{"formula": "(2×1) reconstruction of clean Si(001)", "case": "band of the Ge-Si stretch of SiH3 bonded to Ge (one mode per cell) at the reacting site after the step SiH4(g) → SiH3* + H* (at neighbouring atoms of two dimers in one row (bare Ge and bare Ge)), computational cell 2.4 nm² in area", "xc": "DFT-PBEsol", "remark": "not checked against measurements; the product may have lower forms; rough, from few k-points", "IR intensity per cell summed over both in-plane directions [km/mol]": 0.7}
{"formula": "rearranged bare (010)-oriented beta-Ga₂O₃ surface that has adsorbed 15.3 × 10¹⁴ HCl molecules/cm²", "case": "periodic surface cell, 1.37 nm² in area", "xc": "r²SCAN+rVV10", "remark": "a rebuilt layer, which a real surface needn't reach; from a provisional projection", "average ICOHP of the intact Ga–O back bonds before surface modification (lifted surface Ga bonded to 2 added Cl) [eV]": -5.23}
{"formula": "hexagonal La₂O₃", "sg": "P-3m1", "case": "complex formed by zirconium incorporated on the lanthanum sublattice and silicon incorporated on the lanthanum sublattice, charge +1, spin 1/2, about Cs symmetry, nucleus: O with 1 Zr at 2.04 Å and 3 La at 2.42 to 2.47 Å, 2.04 Å from the atom with the most spin, mean of 2 alike", "xc": "PBEsol on HSE06 geometries", "remark": "this charge is never the stable one", "isotropic ¹⁷O hyperfine constant A_iso [MHz]": -1.75, "anisotropic ¹⁷O hyperfine coupling constant b (A∥ = a + 2b) [MHz]": -4.05, "¹⁷O quadrupolar coupling constant CQ [MHz]": -0.54, "spin density integrated over the atom's Voronoi cell [electrons]": 0.059}
{"formula": "InAs(110) at zero adsorbate coverage", "case": "etch step *InCl + Cl2(g) → *InCl-Cl + Cl (on 1 As), where Cl is shared with In (Cl2 splitting its Cl-Cl bond; once the site has reacted with 1 Cl2), periodic surface cell, 1.57 nm² in area", "xc": "r²SCAN+rVV10", "remark": "the saddle covers only a later part of the step", "Bader charge on the reacting In atom in the transition state [e]": 1.17, "Bader charge on the reacting As atom in the transition state [e]": -0.12}
{"formula": "amorphous In-Ga-O with In:Ga = 3:1", "case": "In atom (neighbours O at 2.13, 2.16, 2.19, 2.21 and 2.28 Å; H at 1.97 Å; nearest metal In at 3.23 Å; 1.97 Å from the defect) at an O vacancy holding one H (charge +1; as H on metal; the missing O was bonded to 4 In; nearest metals In at 2.2 Å, In at 2.3 Å, In at 2.3 Å, In at 2.4 Å and In at 3.6 Å)", "xc": "r²SCAN ΔSCF", "remark": "not checked against measurements; a learned potential made the glass; without the cell's charged background, about 0.2 eV higher per unit of positive charge", "In 3d core-level binding energy shift relative to the In average in the defect-free film [eV]": 0.26}
{"formula": "GaP(110) at zero adsorbate coverage", "case": "etch step (*F)(*PF)GaF2 → the surface without it + GaF3(g) (GaF3 leaving; once the site has reacted with 3 F2), periodic surface cell, 1.25 nm² in area", "xc": "RPBE//r²SCAN+rVV10", "remark": "not checked against measurements; it's only for a move to another site; the saddle may be that of another motion", "reaction barrier [eV]": 0.71, "reverse reaction barrier with the products still adsorbed [eV]": 0.78, "overall activation energy with desorption included, taken as the largest climb from any state to a later one [eV]": 0.91}
{"formula": "(101) surface of α-cristobalite SiO₂ with 4.9 Q³ silanols/nm²", "case": "loss peak (mostly the O-H stretch of weakly hydrogen-bonded OH bonded to Si; the lower in wavenumber of 2 such) in the infrared difference spectrum (after less before, reacting groups only, field normal to the surface, 20 cm-1 line width) of the step O-HfCl3* + Me2NNH2 → O-HfCl2(NHNMe2)* + HCl (earlier: HfCl4 binds at O-H and loses Cl as HCl), computational cell 1.6 nm² in area", "xc": "r²SCAN+rVV10", "remark": "not checked against measurements; the product may have lower forms", "IR band strength lost per cell, taken as that of one line with the same peak amplitude [km/mol]": 28}
{"formula": "pristine platinum (111) substrate", "case": "surface Pt atom (bonded to 9 Pt, and to Ga of the adsorbate; level with the adsorbate-free surface's top heavy atom; one of 3 alike) beside reacted GaEt3 (split into C2H5Ga (on Pt) and 2 × C2H5 (on Pt)), surface concentration Γ = 0.94 nm⁻²", "xc": "r²SCAN ΔSCF on r²SCAN+rVV10 geometries", "remark": "its lab check passed, but had no case like this; other products may be lower", "Pt 4f7/2 BE (vs. EF, one-point calibration to experiment) [eV]": 71.07, "Pt 4f7/2 chemical shift referenced to the substrate's own Pt 4f7/2 line [eV]": 0.01, "initial-state term of ΔEB(Pt 4f7/2) relative to the substrate line [eV]": -0.29, "core-hole screening contribution to the Pt 4f7/2 BE shift relative to the substrate signal [eV]": 0.30}
{"formula": "the gas-phase dissociative electron attachment e⁻ + Mn(SiH3)(CO)4 → Mn(CO)4 + SiH3⁻", "xc": "B2GP-PLYP-D3(BJ)//ωB97X-D3(BJ)", "remark": "not checked against measurements; a ground state's spin is unsure; spin-contaminated", "thermodynamic threshold energy at 0 K [eV]": 1.78}
{"formula": "fluorinated α-Al₂O₃(0001) with 10.2×10¹⁴ F/cm²", "case": "reaction Al(NH2)2* + F* + NH3(g) → Al(NH2)3* + HF(g) at a top Al atom (originally bonded to 3 F and 3 O), surface: rebuilt, cell area: 1.37 nm²", "xc": "rev-vdW-DF2//r²SCAN+rVV10", "remark": "not checked against measurements; the surface has many rebuilt forms, and lower ones may exist", "reaction energy of the ligand's uptake [eV]": 0.84}
{"formula": "slab model of the tetragonal ZrO₂ (110) surface (P42/nmc, free-standing, 6 cation layers)", "case": "Miller indices referred to a 3.6 × 3.6 × 5.2 Å cell, 1 HCl adsorbed per 26 Å² surface cell on each side", "xc": "r²SCAN+rVV10", "remark": "not checked against measurements; it may have no barrier to the lower form; sensitive to the arrangement of H; only metastable", "average bond length of 2-fold cation-coordinated OH at the termination with the lower vacuum level [Å]": 2.08, "average Bader charge q(OH) at sites with 2 nearest-neighbour cations on the face of lower vacuum level [e]": -0.64}
{"formula": "B_Ti substitutional defect in amorphous Ti₃₅Al₁₅N₅₀", "case": "sample mean, one value per site", "xc": "DFT (r2SCAN)", "remark": "not checked against measurements; a learned potential made the glass", "substitution energy relative to bulk B and bulk Ti [eV]": 2.52}
{"formula": "alpha-Ge", "case": "nitrogen–vacancy pair, at the measured lattice, charge 0, spin 1/2, about Cs symmetry, nucleus: Ge with 4 Ge at 2.44 to 2.48 Å, 5.86 Å from the atom with the most spin, mean of 2 alike", "xc": "PBEsol on HSE06 geometries", "remark": "probably depends on the cell's size; sensitive to the k-mesh; rough, as it's sensitive to the k-mesh; the isotropic part lacks core polarization", "a_iso(⁷³Ge) [MHz]": -7.51, "anisotropic ⁷³Ge hyperfine coupling constant b (A∥ = a + 2b) [MHz]": -2.01}
{"formula": "SiH₄* → SiH₃* + H* on Rh(111) precovered with 11.9 F/nm²", "case": "slab area 1.01 × 10⁻¹⁴ cm² per cell", "xc": "harmonic transition-state theory on optB88-vdW//rev-vdW-DF2", "remark": "the same calculation in rev-vdW-DF2 missed its lab check on clean surfaces' barriers; it may split as it lands", "base-10 logarithm of the forward reaction rate constant in s⁻¹ at 200 °C": 3.6, "base-10 logarithm of the forward reaction rate constant in s⁻¹ at 300 °C": 5.0, "base-10 logarithm of the forward reaction rate constant in s⁻¹ at 400 °C": 6.1}
{"formula": "TiN(001)/a-ZrO₂/TiN(001) (+5.2 O/nm²)", "case": "O atom (bonded to 3 Zr at 2.00 to 2.25 Å; 1.9 Å from the defect's centre; 5.3 Å into the amorphous ZrO2 from the electrode's outer plane) at an O vacancy (4.1 Å into the amorphous ZrO2 from the electrode's outer plane) in a stack", "xc": "PBEsol ΔSCF on r²SCAN geometries", "remark": "atoms' shifts narrowly missed their lab check; one small model of the interface; includes a wider rearrangement of the stack; atoms move off their sites; a lower structure may be missing", "O 1s chemical shift relative to the same atom in the absence of the defect [eV]": 0.37, "initial-state component of the O 1s CLS vs. the same atom in the defect-free cell [eV]": 0.43, "final-state component of the O 1s CLS vs. the same atom in the defect-free cell [eV]": -0.06}
{"formula": "amorphous Si₃N₄ with F and NH surface densities of 4.3 and 4.3 nm⁻², respectively", "case": "etch step (*N)3SiF + CF4(g) → (*N)2SiF2 + *N(CF3) (CF4 breaking the Si-N back bond), Si center, neighbors before reaction F (1.58 Å), N (1.73 Å), N (1.77 Å) and N (1.80 Å), scission of the 1.73 Å bond, 1.16 nm² cell", "xc": "transition-state theory on HSE06-D3(BJ)//r²SCAN+rVV10", "remark": "r2SCAN+rVV10 missed its lab check on barriers; a lower path may exist; a structure isn't fully relaxed; its edge-sharing tetrahedra may be unusually reactive; its electronic state is in doubt; one patch of a glass that a learned potential made; one site of one small amorphous model; the surface is metastable, as it has a lower form", "log10 of the reaction rate per free site in s⁻¹ from the gas phase at 1 Torr and 25 °C": -64.3, "log10 of the reaction rate per free site in s⁻¹ from the gas phase at 1 Torr and 250 °C": -35.7, "log10 of the reaction rate per free site in s⁻¹ from the gas phase at 1 Torr and 600 °C": -20.3, "log10 of the rate constant in s⁻¹ for passage from the adsorbed state through the TS at 25 °C": -57.4, "log10 of the rate constant in s⁻¹ for passage from the adsorbed state through the TS at 250 °C": -27.6}
{"formula": "PtSSe (S-Pt-Se upward) on HfS₂, AbC AcB stacked heterobilayer", "case": "anion positions in capital letters, lowest plane first, strained to remove the lattice mismatch", "xc": "rev-vdW-DF2", "remark": "not checked against measurements", "change in electrostatic potential from the bottom vacuum to the top vacuum [mV]": 628.0, "interlayer shear phonon frequency with the layers treated as rigid [cm^-1]": 15.3, "rigid-layer LBM frequency [cm^-1]": 30.8}
{"formula": "a bilayer of GaSe-type Ga2SeTe (Te-Ga-Ga-Se from the bottom) on GaSe-type Ga2SeTe (Se-Ga-Ga-Te from the bottom) with its upper layer shifted 5/6 of the cell's long diagonal from AbbA AccA stacking", "case": "sites lettered from the bottom, anions in capitals, AbbA BaaB is at 1/3", "xc": "r²SCAN+rVV10", "remark": "not checked against measurements", "ΔE w.r.t. AbbA BaaB stacking [meV per unit cell]": 50.58, "interlayer distance between facing atomic planes [Å]": 4.010}
{"formula": "a-In–Ga–Zn–O with cation ratio In:Ga:Zn = 1:4:1", "case": "In atom (bonded to 5 O; 3.99 Å from the defect) at an O vacancy (charge +2; the missing O was bonded to 3 Ga; nearest metals Ga at 2.4 Å, Ga at 2.8 Å, Ga at 2.9 Å, Ga at 3.2 Å and Ga at 3.3 Å)", "xc": "DFT (r2SCAN)", "remark": "not checked against measurements; a learned potential made the glass; includes a lasting rearrangement of the glass; without the cell's charged background, about 0.2 eV higher per unit of positive charge; with the core hole its sign may differ", "In 1s BE shift (initial state only) vs. mean In BE of the defect-free film [eV]": -0.11, "initial-state In 1s core-level shift (CLS) from the same atom's binding energy in the pristine structure [eV]": 0.03}
{"formula": "amorphous Ga-Zn-O with Ga:Zn = 2:1", "case": "O atom (bonded to 1 Ga and 3 Zn at 1.91 to 2.02 Å), defect-free, melt-quenched sample 4", "xc": "r²SCAN with semicore states", "remark": "such values missed their lab check; a learned potential made the glass", "electric quadrupole coupling constant C_Q of the O-17 nucleus [MHz]": 2.46}
{"formula": "OH⁻-mediated Ge–Si bond scission in the SiGe model cluster GeH₂F-SiH₃ in water", "case": "3 extra explicit H2O, [etchant] = 1 M, associative pathway", "xc": "LC-ωPBE-D3(BJ)/SMD//B3LYP-D4", "remark": "this method missed its lab check; the change with temperature is unreliable; ωB97M-V's barriers for Ge and SiGe are far above those from measured etch rates", "lg(k/s⁻¹) per bond from Eyring theory at 80 °C and c(etchant) = 1 mol/L": -3.6}
{"formula": "Si dangling bond (backed by three N) after F addition, near the Si₃N₄/GaN(1-100) interface", "case": "at a depth of 4.5 Å in amorphous Si₃N₄ from interface 1", "xc": "HISS", "remark": "one site in one model; the site was built around H, so may be tight; a lower structure may be missing; not checked against measurements", "passivation reaction energy Er (products minus reactants) using F₂ molecules as the reference, with the Fermi level halfway between the GaN band edges [eV]": -4.05, "passivation energy ΔE_pass with HF as precursor and 1/2 H₂ as by-product (negative = exothermic), EF at midgap of GaN [eV]": -1.01}
{"formula": "tantalum-doped rutile GeO₂ (P42/mnm), 4.17% Ge-site substitution, 1.5×10²¹ cm⁻³", "case": "periodic dopants in charge state q = 0, undoped lattice parameters from r2SCAN, w/o SOC", "xc": "HSE06 on r²SCAN geometries", "remark": "not checked against measurements", "calculated EC − EV of the undoped host [eV]": 3.720}
{"formula": "solid Mg4(OiPr)4(Me)4", "case": "molecular solid crystallizing in P2/c, primitive cell containing 2 formula units", "xc": "r²SCAN+rVV10//rev-vdW-DF2", "remark": "the same calculation in rev-vdW-DF2 missed its lab check on differences between like compounds; melting and decomposition are ignored", "log10 of the vapor pressure in Pa at 25 °C": -6.5, "log10 of the vapor pressure in Pa at 125 °C": -0.3, "log10 of the vapor pressure in Pa at 175 °C": 1.7, "log10 of the vapor pressure in Pa at 225 °C": 3.4, "temperature at which the vapour pressure of the solid reaches 1 Torr [K]": 459}